Calculated properties

Q: What does LDA give for tetragonal Co1 Pt4 in No. 139 (ferromagnetic configuration)?
A: The magnetic moment is 0.50 μB/atom.

Task: estimate the WC result for tetragonal Fe2 O9 Sr3 Ti1 in No. 123 (+1.6% strain applied along the [110] axis).
Answer: magnetic moment 0.45 μB/atom

Q: What does HSE06 give for orthorhombic Ga6 Mn1 Ni5 in No. 71 (under biaxial strain of +2% in the (001) plane) (remark: not the ground state; doubtful: it relaxed to a cell whose proportions differ from the given one's by over 8%)?
A: The magnetic moment is 0.37 μB/atom.

Q: What does HSE06 give for orthorhombic Co3 Fe3 Pt2 in No. 69 (under biaxial strain of -0.75% in the (010) plane) (remark: doubtful: the cells may be in different spin or electronic states, so their differences needn't come from the stated change)?
A: The magnetic moment is 2.01 μB/atom.

Q: What does r2SCAN give for BaMnCO3F2 in P63/m (spins alternating (0001) planes)?
A: The magnetic moment is 0.00 μB/atom.

Q: What does PBEsol give for cubic Cu1 Ti3 in No. 221 (lattice fixed to that of Zr₃Cu)?
A: The magnetic moment is 0.08 μB/atom.

Q: What does LDA give for orthorhombic Fe1 Ga1 In1 in No. 47 (lattice fixed to that of FeGaAl)?
A: The magnetic moment is 0.00 μB/atom.

Task: estimate the r2SCAN+rVV10 result for monoclinic manganese(II) molybdate in No. 15 (lattice fixed to that of CuMoO₄).
Answer: magnetic moment 0.83 μB/atom

Q: What does r2SCAN+rVV10 give for trigonal Mn1 S2 Se2 W1 in No. 164?
A: The magnetic moment is 0.51 μB/atom.

Task: estimate the PBEsol result for cubic Ru1 W1 in No. 221.
Answer: magnetic moment 0.27 μB/atom

Task: estimate the r2SCAN result for MnRuCoGa in R3m (on the lattice of MnRuIrGa) (remark: doubtful).
Answer: magnetic moment 0.00 μB/atom

Task: estimate the HSE06 result for rhombohedral Ga1 O3 V1 in No. 161 (lattice fixed to that of AlGaO₃).
Answer: magnetic moment 0.40 μB/atom

Task: estimate the HSE06 result for tetragonal Al2 Cd1 Mn1 in No. 139 (remark: not the ground state).
Answer: magnetic moment 0.98 μB/atom

Task: estimate the WC result for cubic Fe4 In1 Ti1 in No. 216 (under biaxial strain of +0.8% in the (111) plane) (remark: doubtful).
Answer: magnetic moment 1.05 μB/atom

Task: estimate the MS0 result for PdNi2CoIn2 in Cmmm (on the lattice of PdNi2AgIn2).
Answer: magnetic moment 0.52 μB/atom

Q: What does PBEsol give for monoclinic Bi1 Ca2 O6 Ru1 in No. 12?
A: The magnetic moment is 0.28 μB/atom.

Task: estimate the LDA result for tetragonal Ni5 Pd1 Pt4 in No. 123.
Answer: magnetic moment 0.43 μB/atom

Q: What does r2SCAN give for orthorhombic Co6 Ni1 Pt1 in No. 25?
A: The magnetic moment is 1.50 μB/atom.

When unstrained MnAlGe (Cu2Sb type, P4/nmm) is measured, the saturation moment per atom is 0.567 μB.
Q: What does PBEsol give for C38-type manganese aluminum germanide (-1% strain applied along the [100] axis)?
A: The magnetic moment is 0.59 μB/atom.

Q: What does r2SCAN give for hexagonal C2 Cr2 Ti1 V1 in No. 194 (remark: doubtful)?
A: The magnetic moment is 0.10 μB/atom.

Task: estimate the r2SCAN result for monoclinic Mn1 Na2 O4 Sn1 in No. 10 (AFM stacking of FM (100) layers).
Answer: magnetic moment 0.00 μB/atom

In the lab, unstrained Fe3Ge (cubic, Pm-3m) shows a saturation moment per atom of 1.65 μB.
Task: estimate the TM result for L12 Fe₃Ge ((001) biaxial strain, ε∥ = +3%, ε⊥ = 0).
Answer: magnetic moment 1.73 μB/atom

Task: estimate the r2SCAN result for tetragonal Bi1 N2 U2 in No. 139 (under biaxial strain of +1.6% in the (001) plane).
Answer: magnetic moment 0.62 μB/atom

Task: estimate the OFR2 result for tetragonal Co1 Mn3 Ni4 in No. 123.
Answer: magnetic moment 1.10 μB/atom

Task: estimate the PBEsol result for tetragonal C1 Mn2 Ni1 Zn1 in No. 123 (spin-parallel state).
Answer: magnetic moment 0.81 μB/atom

Q: What does r2SCAN give for MnIrCuZn in F-43m (remark: not the ground state)?
A: The magnetic moment is 1.04 μB/atom.

Task: estimate the PBEsol+SOC result for monoclinic Cl1 O3 Rb1 Re1 in No. 11.
Answer: magnetic moment 0.04 μB/atom

Q: What does PBEsol give for MnFePt2Ni4 in Pmm2 (-1.6% biaxial strain in the (001) plane)?
A: The magnetic moment is 1.19 μB/atom.

Q: What does HSE12s give for tetragonal O6 Pb2 Ru1 Ta1 in No. 123?
A: The magnetic moment is 0.10 μB/atom.

Q: What does MS-PBEl give for Ba3Cr2O8 in R-3m (+2.25% biaxial strain in the (10-10) plane)?
A: The magnetic moment is 0.15 μB/atom.

Task: estimate the HSE06 result for tetragonal Al2 Fe1 Ir2 Mn1 Nb2 in No. 115 (remark: doubtful: the cell isn't fully relaxed).
Answer: magnetic moment 0.17 μB/atom

Q: What does r2SCAN give for tetragonal Fe2 Sn2 Y1 in No. 139 (lattice fixed to that of YPd₂Sn₂)?
A: The magnetic moment is 1.10 μB/atom.